PBEsol+D3(BJ) gives sulfurous oxychloride (space group No. 11) (remark: doubtful) a CBM effective mass of 2.40 m_0.
GGA-PBEsol gives Cd4MgSeTe4 (space group No. 160) a CBM effective mass of 0.08 m_0.
GGA-PBEsol predicts that rubidium mercury telluride (Rb2HgTe) (space group No. 225) (remark: doubtful) has a CBM effective mass of 0.37 m_0.
GGA-PBEsol gives Cd4S3Te (space group No. 6) a CBM effective mass of 0.09 m_0.
r²SCAN gives cesium lithium zinc oxide (CsLiZnO2) (space group No. 119) a CBM effective mass of 0.35 m_0.
GGA-PBEsol gives SrAgSCl (space group No. 129) a CBM effective mass of 0.27 m_0.
r²SCAN gives Cu2InAlSe3S (space group No. 1) a CBM effective mass of 0.13 m_0.
GGA-PBEsol predicts that La4N2S2Se (space group C2/m) has a CBM effective mass of 1.00 m_0.
LDA predicts that MgCd4Te2S3 (space group No. 8) has a CBM effective mass of 0.09 m_0.
LDA gives gallium aluminum antimonide (GaAlSb2) (space group No. 25) (remark: doubtful) a CBM effective mass of 0.14 m_0.
r²SCAN predicts that SnGe2SiS8 (space group No. 81) has a CBM effective mass of 0.88 m_0.
HSE predicts that Bi2Ge2O7 (space group No. 12) has a CBM effective mass of 0.55 m_0.
r²SCAN predicts that RbLiSO4 (space group F-43m) has a CBM effective mass of 0.61 m_0.
LDA predicts that Hg2SiS4 (space group No. 121) has a CBM effective mass of 0.18 m_0.
PBEsol+D3 predicts that barium aluminum gallium oxide (BaAlGaO4) (space group No. 9) has a CBM effective mass of 0.40 m_0.
GGA-PBEsol predicts that RhPTe (space group No. 198) has a CBM effective mass of 1.67 m_0.
r²SCAN+D3(BJ) predicts that Hg3GeS4 (space group No. 1) has a CBM effective mass of 0.44 m_0.
SCAN predicts that Cd2GeS4 (space group No. 82) has a CBM effective mass of 0.23 m_0.
GGA-PBEsol gives BaPb2S3 (space group P-3m1) a CBM effective mass of 0.23 m_0.
r²SCAN+D4 gives InBi3Sb4O12 (space group P1) a CBM effective mass of 0.89 m_0.
TM gives CuInSO (space group No. 12) a CBM effective mass of 0.29 m_0.
GGA-PBEsol predicts that Cs4IF3 (space group No. 221) has a CBM effective mass of 0.44 m_0.
GGA-PBEsol gives Cs2Sr2SbAs (space group No. 99) a CBM effective mass of 0.21 m_0.
r²SCAN gives cesium sodium platinum hydride (CsNaPtH2) (space group No. 160) a CBM effective mass of 0.66 m_0.
LDA predicts that MgGaAlS2Te2 (space group No. 1) has a CBM effective mass of 0.21 m_0.
GGA-PBEsol gives strontium aluminum tin oxide (SrAl2SnO6) (space group No. 148) a CBM effective mass of 0.41 m_0.
r²SCAN gives BaSrCdMoO6 (space group No. 216) a CBM effective mass of 2.00 m_0.
LDA gives Al5P3O3 (space group No. 25) a CBM effective mass of 0.35 m_0.
r²SCAN gives MgAl2SeSTe2 (space group P1) a CBM effective mass of 0.33 m_0.
MS0 predicts that magnesium ditantalate (space group No. 12) (remark: doubtful) has a CBM effective mass of 1.52 m_0.
LDA predicts that Cs6B2AsP3 (space group No. 1) has a CBM effective mass of 0.58 m_0.
GGA-PBEsol predicts that tin zirconium chloride (SnZrCl6) (space group No. 148) has a CBM effective mass of 0.63 m_0.